Calculated properties

* orthorhombic Sr2Ge (space group Pnma): the study of doping limits (r2SCAN, against HSE06's band edges) n-type doping limit below the conduction band minimum -0.61 eV, p-type doping limit relative to the valence band maximum -0.29 eV, higher of the two doping limits, each measured into the gap from its band edge -0.29 eV
* ZnIn4P4S (space group R3m, rhombohedral), P antisite on the S site (P_S): a hydrogen-like model (on r2SCAN+rVV10's band mass) (remark: a hydrogen-like estimate) acceptor transition level relative to the valence band maximum 0.05 eV, depth of the defect's deepest level from the nearer band edge 0.05 eV
* LaPb2Bi2 (space group Cmcm, orthorhombic): r2SCAN+rVV10 shear modulus μ 16 GPa, Young's modulus (Y) 43 GPa
* ZrVN (space group P4/nmm, tetragonal), (001) face: r2SCAN molecular CO2 adsorption energy (DFT, r2SCAN) -0.88 eV